r2SCAN gives cubic zirconium mononitride [Fm-3m] (in shear on (111) along [1-10], other stresses relaxed) a Zr-N bond length (most elongated bond of this type) under a shear strain of 17.5% of 2.462 Å, a Zr-N bond length (most elongated bond of this type) under a shear strain of 21% of 2.510 Å, a Zr-N bond length (most elongated bond of this type) under a shear strain of 24.5% of 2.566 Å, a Zr-N bond length (most elongated bond of this type) under a shear strain of 28% of 2.630 Å and a Zr-N bond length (most elongated bond of this type) under a shear strain of 31.5% of 2.705 Å.